We ran LDA on CaZnAl2 [R-3m] and found that its density of states within about 0.2 eV of the Fermi level is 0.406 states/eV per atom and its mean Fermi velocity is 6.682 10⁵ m/s.
When V3Mn [P4/mmm] is calculated with RPA@r²SCAN, the formation energy is -0.17 eV/atom.